DFT results

According to MS1, YAuSi (P-6m2) (remark: doubtful: it includes the strain energy of another functional's geometry) has a ΔH_f of -0.89 eV per atom. At the rev-vdW-DF2 level, CaAu5GaGe (#44) (remark: doubtful: it includes the strain energy of another functional's geometry) shows a ΔH_f of -0.30 eV per atom. According to PET-MAD-S 1.6 (machine-learned potential), Be3Zn3SiGe5As12 (C2) has a ΔH_f of -0.23 eV per atom. At the DFT-r2SCAN level, Ca6VS8 (#225) (remark: doubtful: it includes the strain energy of another functional's geometry) shows a ΔH_f of -2.09 eV per atom. According to DFT (LDA), BaSnO2 (#59) has a ΔH_f of -2.22 eV per atom. According to DFT-r2SCAN, Ba2IrO3 (#71) has a ΔH_f of -2.12 eV per atom. According to WC, Mg4CdBeS3Te3 (#8) has a ΔH_f of -0.91 eV per atom. At the r2SCAN+rVV10 level, La3Ir7Rh2 (#166) shows a ΔH_f of -0.58 eV per atom. According to DFT-PBEsol, WMn2 (#194) has a ΔH_f of -0.15 eV per atom. At the DFT-HSE06 level, TaIr4Al5 (#123) (remark: doubtful: it includes the strain energy of another functional's geometry) shows a ΔH_f of -1.00 eV per atom. At the DFT-r2SCAN level, HfZrAsP (#164) shows a ΔH_f of -1.43 eV per atom. At the DFT (LDA) level, CdSiPAs (#24) (remark: doubtful: it includes the strain energy of another functional's geometry) shows a ΔH_f of -0.14 eV per atom.